DFT results

Crystal  Space group  Case  Functional  Remark  Result
Y2NiZn  #123  -  DFT (PBEsol)  -  DOS near EF (about ±0.2 eV) 0.606 states/eV per atom; Fermi velocity averaged over the Fermi surface 4.645 10⁵ m/s; GH 36.06 GPa; modulus of elasticity (Hill average) 93.90 GPa; C11 130.8 GPa; C12 55.66 GPa
K2ThCl4IBr  #8  -  MS0  -  mean atomic volume 36.3 Å^3/atom
AuCuSb  F-43m  -  DFT-LDA  without LO-TO splitting  top zone-centre optical mode 165 1/cm
SrAg  #166  -  vdW-DF3-opt2  -  ΔHf -0.23 eV per atom
Ba2Ni3S5  #65  -  optB88-vdW  -  DOS near EF (about ±0.2 eV) 0.865 states/eV per atom; spin polarisation near the Fermi level -20.84 %; largest atomic spin magnetic moment 0.387 Bohr magnetons
In3Al2GaSb6  P31m  -  PBE0-1/3  -  mean atomic volume 31.6 Å^3/atom
LiZn2GaSe4  #121  -  SevenNet-l3i5 (machine-learned potential)  -  lowest zone-centre optic mode frequency (negative when imaginary) 66.10 1/cm
ordered In0.5Ga0.5P0.5As0.5  #25  under uniaxial strain of -3.6% in the [001] direction, other dimensions fixed  MN15  -  computed lowest direct bandgap 2.668 eV